DFT results

Formula & Case & Theory & Remark & Log10 of the reaction probability per collision from the gas (300 °C, if the layer doesn't block it) \\
\hline
bond cleavage in BH3* to yield BH2* and H* on Ir(111) with an acetylacetonate adlayer of 3.1 ligands nm⁻² & 1.61 nm² cell, acac: acetylacetonate & harmonic transition-state theory on RPBE//rev-vdW-DF2 & the layer has a lower arrangement that the search missed; the search may have missed a lower arrangement of the layer; any barrier to entering the layer is left out; no saddle was found on the path; further bonds break past the saddle & 0.0 \\
elementary step Ru(acac)2(CO)2(ads) → Ru(acac)(CO)2(ads) + acac(ads) on NH-precovered Ru(0001) (3.8 NH/nm²) & 1.59 nm² cell, acac: acetylacetonate & harmonic transition-state theory on optB88-vdW//rev-vdW-DF2 & the same calculation in rev-vdW-DF2 missed its lab check on clean surfaces' barriers; any barrier to entering the layer is left out; DFT didn't follow the whole path; may be too fast, as any rise to the separated fragments isn't counted & 0.0 \\
reaction Ru(acac)2(CO)2* → Ru(CH3C(O)CC(CH3)O)(acac)(CO)2* + H* on Al-terminated RuAl(100) precovered with 1.9 acac per nm² & 1.61 nm² cell, acac: acetylacetonate & harmonic transition-state theory on RPBE//rev-vdW-DF2 & any barrier to entering the layer is left out; may be too fast, as any rise to the separated fragments isn't counted & -12.4 \\
reaction Sc(N(CH3)2)3* → Sc(N(CH3)2)2* + N(CH3)2* on Al/Sc-terminated Al3Sc(111) precovered with 3.4 N(CH3)2 per nm² & 2.03 nm² of surface per periodic cell & harmonic transition-state theory on r2SCAN+rVV10//rev-vdW-DF2 & the same calculation in rev-vdW-DF2 missed its lab check on clean surfaces' barriers; the layer rearranges into a higher form than its reference, and a lower one may exist; may be too fast, as any rise to the separated fragments isn't counted & -6.4 \\